Calculated properties

We ran DFT-r2SCAN on ordered Ba0.5Ca0.5ScF5 (space group I4/mmm) and found that its Bader partial charge averaged over Ba sites is 1.76 e, its Bader partial charge averaged over Ca sites is 1.69 e, its Bader partial charge averaged over Sc sites is 2.27 e and its Bader partial charge averaged over F sites is -0.80 e.
We ran r²SCAN+rVV10 on the barium silver bismuth antimonide BaAg2BiSb (space group P4/nmm) and found that its perceptual lightness L* is 70, its colour parameter a* is -2, its CIE b* is -7 and its chroma C* is 7.
When ordered InTe0.5Se0.5 (space group I41/amd) is calculated with r²SCAN+rVV10, the Fermi-level DOS projected onto In 5s orbitals (per eV per In atom) is 0.34, the Fermi-level DOS projected onto In 5p orbitals (per eV per In atom) is 0.15, the Fermi-level DOS projected onto Te 5s orbitals (per eV per Te atom) is 0.025, the Fermi-level DOS projected onto Te 5p orbitals (per eV per Te atom) is 0.34 and the Fermi-level DOS projected onto Se 4p orbitals (per eV per Se atom) is 0.37.
We ran r²SCAN+rVV10 on RbZnSbTe3 (space group Cmcm) and found that its enthalpy of formation is -0.60 eV atom⁻¹.
We ran DFT-r2SCAN on the cobalt palladium telluride Co2PdTe4 (space group Fd-3m) and found that its perceptual lightness L* is 75, its colour parameter a* is 0.00, its CIE b* is 1 and its chroma C* is 1.
When the sodium gadolinium osmium oxide NaGd2OsO6 (space group P21/c) is calculated with DFT-r2SCAN, the energy separation to the next valence band of the same spin is 0.00 eV.
When Ba2InGeTe5 (space group Cmc21) is calculated with r²SCAN+rVV10, the electric field gradient (EFG) V_zz at indium nuclei is 5.55 ×10²¹ V/m², the In quadrupolar asymmetry parameter η_Q is 0.17, the In NQCC (absolute value) is 104 MHz, the highest In NQR frequency is 17.2 MHz, the electric field gradient (EFG) V_zz at germanium nuclei is -7.64 ×10²¹ V/m² and the Ge quadrupolar asymmetry parameter η_Q is 0.05.
We ran r²SCAN+rVV10 on the sodium scandium uranium telluride Na3Sc2UTe6 (space group C2/m) and found that its density-of-states mass of conduction electrons is 1.5 mₑ, its N_C (300 K) is 4.4e+19 cm^-3, its energy offset of the next same-spin conduction band is 0.11 eV, its effective hole mass is 19 mₑ, its density of states effective mass of holes is 10 mₑ and its 300 K effective density of valence-band states N_V is 8.5e+20 cm^-3.
When the thallium copper technetium oxide TlCuTc2O8 (space group C2/m) is calculated with DFT-r2SCAN, the nearest-neighbour Tc–O distance is 1.72 Å, the nearest-neighbour Cu–O distance is 1.96 Å and the nearest-neighbour Tl–O distance is 2.86 Å.
When Pt2AuS4 (space group P2/m) is calculated with DFT-r2SCAN, the Bader partial charge averaged over Pt sites is 0.48 e, the Bader partial charge averaged over Au sites is 0.24 e and the Bader partial charge averaged over S sites is -0.30 e.
When Mn2Th3N6 (space group I4/mmm) is calculated with DFT-r2SCAN, the nearest-neighbour Mn–N distance is 1.93 Å and the nearest-neighbour Th–N distance is 2.33 Å.
We ran DFT-r2SCAN on Zr4CBi2N (space group P-3m1) and found that its perceptual lightness L* is 76, its colour parameter a* is 2, its CIE b* is 4 and its chroma C* is 5.